DFT results

formula & system & functional & mean distance to the nearest neighbour [Å] & distance between the film's outermost nuclei [Å] & shortest distance between two atoms [Å] \\
\hline
B2 IrAl & (110) surface plane, 6.3 Å film & GGA-PBEsol & 2.556 & 4.407 & 2.516 \\